Simulation summary

SOGGA run on Rh3Ir (Pmmm), (110) surface, d_slab = 8.8 Å finished: vacuum work function = 5.3 eV
r²SCAN+SOC run on MoZr5 (P4/mmm), (101) surface, d_slab = 12.7 Å (remark: doubtful: the cells may differ in a second way, such as a distortion that only some of them made, so their differences needn't come from the stated change) finished: vacuum work function = 3.4 eV
HSE06 hybrid DFT run on Mg4In3Ga (P4/mmm), (110) surface, 11.3 Å film finished: vacuum work function = 4.0 eV
HISS run on Ir8Ru, (110) film, roughly 12 Å in thickness, corresponding to a {100} face of the cubic parent finished: vacuum work function = 5.8 eV
MGGAC run on TaAsTe (Immm), (100) surface, 7.1 Å film finished: vacuum work function = 5.2 eV
r²SCAN+SOC run on Hf2MgC (R3m), (11-20) surface, d_slab = 9.8 Å finished: vacuum work function = 3.3 eV
r2SCAN meta-GGA run on Ca6Zn5Ga (Cmmm), (010) surface, 7.6 Å film finished: vacuum work function = 3.1 eV
HSE06 hybrid DFT run on SnV4C2Se (P-6m2), (11-20) surface, d_slab = 7.7 Å finished: vacuum work function = 4.3 eV
DFT (PBEsol) run on ScYAs (P4/nmm), (101) surface, d_slab = 14.4 Å finished: vacuum work function = 2.9 eV
HSE06 hybrid DFT run on Cu2AsSe2S (Cmc21), (010) surface, 7.3 Å film finished: vacuum work function = 5.9 eV
HSE06 hybrid DFT run on Pd6Ca2Sb3 (P-62m), (10-10) surface, d_slab = 19.7 Å finished: vacuum work function = 3.9 eV
v2-sregTM run on Nb2CN (P-6m2), (11-20) surface, d_slab = 4.5 Å finished: vacuum work function = 4.0 eV
HISS run on Nb8Au (I4/mmm), (110) surface, 6.8 Å film finished: vacuum work function = 4.5 eV
HISS run on Ir (P6_3/mmc), (0001) surface, d_slab = 11.1 Å finished: vacuum work function = 5.8 eV [lab value: Ir (fcc, Fm-3m): work function = 5.27 eV (298 K)]
HSE06 hybrid DFT run on ZrSc3 (P4/mmm), (110) surface, d_slab = 9.0 Å finished: vacuum work function = 2.8 eV
HSEsol run on Mo4VGeSi2 (I4/mcm), (101) surface, d_slab = 6.5 Å finished: vacuum work function = 4.4 eV
MS-PBEl run on CeAl2Ge2 (P-3m1), (11-20) surface, 8.5 Å film (remark: doubtful) finished: vacuum work function = 3.7 eV
DFT-LDA run on Sn4Zn2Sr3, (110) film, film thickness ~9 Å, plane indexed on the ordered lattice, Pb replacing the outermost Sn atoms finished: vacuum work function = 2.9 eV
r2SCAN meta-GGA run on Al3PdSc3Si2 (P-62m), (10-10) surface, d_slab = 5.7 Å finished: vacuum work function = 3.5 eV
DFT-LDA run on ZrHf2Se4Te2 (Cm), sheet, 2L finished: vacuum work function = 5.2 eV
r2SCAN meta-GGA run on TiV6Mo5 (Cmmm), (010) surface, 12.9 Å film finished: vacuum work function = 4.7 eV
r2SCAN meta-GGA run on Pt3Ti2 (Cmcm), (010) surface, d_slab = 7.1 Å finished: vacuum work function = 4.5 eV
SOGGA run on HfGeTe (P4/nmm), (100) surface, d_slab = 9.6 Å finished: vacuum work function = 4.3 eV
r2SCAN meta-GGA run on Ta2VFe (Fm-3m), (110) surface, 6.5 Å film finished: vacuum work function = 4.7 eV
DFT (PBEsol) run on Cr3C (Pnma), (001) surface, d_slab = 8.9 Å finished: vacuum work function = 4.6 eV
r²SCAN+SOC run on MgCa2Sr2 (I4/mmm), (110) surface, d_slab = 8.8 Å finished: vacuum work function = 2.7 eV
DFT (PBEsol) run on In2CuNiPd (P3m1), (11-20) surface, d_slab = 4.3 Å finished: vacuum work function = 4.4 eV
TM run on InAg2Au (I4/mmm), (100) surface, d_slab = 4.1 Å (remark: doubtful) finished: vacuum work function = 4.2 eV
DFT (PBEsol) run on Au2Pd6Pt (C2/m), (100) surface, d_slab = 16.7 Å finished: vacuum work function = 5.1 eV
DFT (PBEsol) run on ZnHf2Si (P2_1/m), (010) surface, d_slab = 9.2 Å finished: vacuum work function = 4.0 eV
rVV10 run on OsKOCl4, substitutional Cs on the K site in a sheet, substitution level 1/4 finished: vacuum work function = 6.7 eV
HSEsol run on ZnPt2ScLa (I-4m2), (100) surface, d_slab = 8.1 Å finished: vacuum work function = 3.4 eV